Simulation summary

Li2MnCl4 [I-42m, No. 121], spin spiral with a rotation angle of 120° | DFT-HSE06 | net magnetic moment μ: 0.00 μB per atom
Fe9Al2Ga [C2/m, No. 12], ordered, space group C2/m | DFT-PBEsol | net magnetic moment μ: 1.45 μB per atom
WFe2Pt [I-4m2, No. 119] | TASK | net magnetic moment μ: 0.97 μB per atom
Mn2Fe3Sn3 [Pmmm, No. 47] | mBEEF | net magnetic moment μ: 1.69 μB per atom
MnFe2Pt2Pd5 [P4mm], -2.4% biaxial strain in the (001) plane | DFT (LDA) | net magnetic moment μ: 1.14 μB per atom
CoAu5 [Cmmm, No. 65] | N12 (remark: not the ground state) | net magnetic moment μ: 0.25 μB per atom
Fe3Co2Pt [P-3m1, No. 164] | AM05 | net magnetic moment μ: 2.15 μB per atom
NiPtAl2 [P4/mmm, No. 123], lattice parameters set to RhPtAl2 values | vdW-DF2 | net magnetic moment μ: 0.00 μB per atom
Sr2CoN2O8 [C2/m, No. 12], P = 4 GPa | DFT-PBEsol | net magnetic moment μ: 0.08 μB per atom
Gd2Cu2S5 [P42/m, No. 84] | DFT-HSE06 | net magnetic moment μ: 1.35 μB per atom
Ir2CoPt [P4mm, No. 99], spin spiral with a rotation angle of 90° | DFT-r2SCAN | net magnetic moment μ: 0.00 μB per atom
CrBrI2 [Amm2, No. 38] | N12-SX (remark: not the ground state) | net magnetic moment μ: 0.75 μB per atom